Computed values

crystal & space group & functional & E_mix (ref. CdHg4Se4Te and CdHg4S4Te, both I-4m2) [meV atom⁻¹] \\
\hline
CdHg4SeS3Te & C222 & PBEsol & 6.564 \\